Simulation summary

SrBi [P63/mmc] by r2SCAN -> magnetic moment 0.00 Bohr magnetons per atom
ZnZr(BO3)2 [R-3, #148] by r2SCAN+rVV10 -> magnetic moment 0.00 Bohr magnetons per atom